DFT results

HfCrCa2O6 (P21/c) | r2SCAN+U | incompressibility 183 GPa
RhMnHf2 (Fm-3m) | r2SCAN | DOS at the Fermi level 0.25 per eV per atom
MnGeO4 (Cmmm) | r2SCAN+U | modulus of rigidity 139 GPa | elastic modulus 352 GPa | Poisson's ratio σ 0.27 | ρ 5.70 g/cm^3 | bulk modulus B 248 GPa | elastic anisotropy index Aᵁ 1.9
LaYCu2Bi4 (P4mm) | r2SCAN+rVV10 | Bader volume averaged over La sites 23.3 Å^3 | Bader volume averaged over Y sites 17.1 Å^3 | Bader volume averaged over Cu sites 16.1 Å^3 | Bader volume averaged over Bi sites 32.5 Å^3
Li2EuScF8 (I-4) | HSE06 | calculated min. direct gap 5.40 eV
BaAuAlSn2 (I4mm) | r2SCAN | interband ε2 at 0.5 eV 36 | interband ε2 at 0.75 eV 27 | interband ε2 at 1 eV 27 | interband ε2 at 1.25 eV 20 | interband ε2 at 1.5 eV 15 | interband ε2 at 2 eV 17
Ta2SrO6 (C2/m) | r2SCAN shifted to the HSE06 gap | refractive index at 589 nm for light polarized along b 1.88 | refractive index at 12° from [001] at a wavelength of 589 nm 1.90 | index of refraction at 37° to the a-axis for a wavelength of 589 nm 2.02
Ga2In6Sr (P4/mmm) | r2SCAN | size of the Ga NMR quadrupolar coupling CQ 2.53 MHz | highest Ga NQR frequency 1.26 MHz
LaCu3Zn2 (Cmmm) | r2SCAN | 400–700 nm absorption cross section per volume of a sphere in water in the small-particle limit 26 μm²/μm³ | 700–1350 nm absorption cross section per volume of a sphere in water in the small-particle limit 3.1 μm²/μm³
juangodoyite Na2CuC2O6 | r2SCAN+U | heat of formation -1.67 eV/atom
C10H6CdN10O6 (C2/c) | r2SCAN+rVV10 | elastic constant C46 -3.2 GPa
Mn2HgRb3Br9 (P-3m1) | r2SCAN+U+rVV10 | net magnetization 0.00 μB/atom
ZnAu6Zr2 (C2/m) | r2SCAN | Bader volume averaged over Zr sites 13.0 Å^3 | Bader volume averaged over Au sites 20.8 Å^3 | Bader volume averaged over Zn sites 12.7 Å^3
MgTlKBr6 (P-31c) | r2SCAN+rVV10 | mean atomic volume 32.9 Å³/atom
Cu4Y (I4/mmm) | r2SCAN | elastic constant C11 162 GPa | elastic constant C12 104 GPa | elastic constant C13 73.6 GPa | elastic constant C33 165 GPa | elastic constant C44 2.5 GPa | elastic constant C66 40.2 GPa
SnBaSi2O6 (Cmcm) | r2SCAN | average Bader charge of Ba 1.66 e | average Bader charge of Sn 1.43 e | average Bader charge of Si 3.33 e | average Bader charge of O -1.63 e
AcAg2NaF8 (I422) | r2SCAN shifted to the HSE06 gap | refractive index in the long-wavelength limit 1.62 | electronic part of the relative permittivity (εel) 2.62 | n at 589 nm 1.65 | zero-frequency electronic birefringence Δn(0) 0.077 | 589 nm birefringence 0.099 | Abbe no. 19
NpCs2I2Br4 (I4/mmm) | r2SCAN+U | mean atomic volume 42.4 Å³/atom
Sn4AuSr (Cmcm) | r2SCAN | N(EF) with SOC 0.42 per eV per atom
C16H12FNO3 (P-1) | r2SCAN+rVV10 shifted to the HSE06 gap | refractive index in the long-wavelength limit 1.78 | electronic part of the relative permittivity (εel) 3.16 | n at 589 nm 1.83 | zero-frequency electronic birefringence Δn(0) 0.218 | 589 nm birefringence 0.249 | Abbe no. 20
InZnTi6 (Pm-3) | r2SCAN | DOS at the Fermi level 0.55 per eV per atom
WGd3O6Cl3 (P63/m) | r2SCAN | nearest-neighbour bond length d(W–O) 1.92 Å | nearest-neighbour bond length d(Gd–O) 2.33 Å | nearest-neighbour bond length d(Gd–Cl) 2.91 Å
Mg3Sr2H10 (C2/m) | r2SCAN | elastic constant C44 36.6 GPa | elastic constant C55 29.0 GPa | elastic constant C66 31.8 GPa | elastic constant C15 -6.5 GPa | elastic constant C25 1.6 GPa | elastic constant C35 4.4 GPa
ScSr2LiSi2 (Ibam) | r2SCAN | main component Vzz of the EFG tensor at Si 2.94 ×10²¹ V/m² | silicon electric field gradient (EFG) asymmetry parameter 0.33